First-principles data

| formula | symmetry | case | theory | remark | result |
|---|---|---|---|---|---|
| LiLuAg2P2 | P-3m1 | - | PBEsol | - | elastic constant C44 36.27 GPa; Voigt-Reuss-Hill Poisson ratio ν_VRH 0.319; longitudinal wave speed cL in a polycrystal 4.293 km s⁻¹; polycrystalline transverse sound velocity 2.214 km s⁻¹; Debye temperature (elastic) 289.9 K |
| MgNiO2 | P4/mmm | - | r²SCAN | - | magnetization M 0.50 μ_B/atom |
| Ca4Ta2O9 | P63/m | - | PBEsol | - | lowest ω_opt(Γ) (< 0 if imaginary) -81.39 cm-1; average high-frequency dielectric constant 3.788; directionally averaged long-wavelength refractive index 1.946; refractive index difference ne − no -0.133 |
| ScFBrI | R3m | - | LDA | - | computed direct gap Eg,dir 1.532 eV |
| In2Ga6Se7S | P3m1 | - | rVV10 | without LO-TO splitting | ω_max(Γ) 292 cm-1 |
| HgMn3S2Te2 | R3m | on the lattice of HgZn3S2Te2 | optB88-vdW | - | average DOS within approximately ±0.2 eV of the Fermi level 0.547 states/eV per atom; spin polarization ratio near the Fermi energy -42.33 %; highest spin magnetic moment among all atomic sites 4.242 μB |
| Ba2Cd2O2SeTe | P3m1 | - | SOGGA | doubtful | average high-frequency dielectric constant 6.072; directionally averaged long-wavelength refractive index 2.464 |
| BeInAlSe4 | I-4 | - | BEEF-vdW | - | elastic constant C13 31.68 GPa; elastic constant C33 62.08 GPa; elastic constant C44 34.14 GPa; Voigt-Reuss-Hill Poisson ratio ν_VRH 0.247; longitudinal wave speed cL in a polycrystal 4.073 km s⁻¹; polycrystalline transverse sound velocity 2.360 km s⁻¹ |